DFT results

r²SCAN run on PbRh₆Sn (C2/m, #12), Cmmm order finished: density of electronic states g(E) within roughly 0.4 eV on either side of the Fermi level = 1.065 states/eV per atom